* CaGeO6Y2 [R-3, rhombohedral]: r²SCAN (remark: without LO-TO splitting) maximum zone-center phonon frequency (no LO-TO splitting) 685 1/cm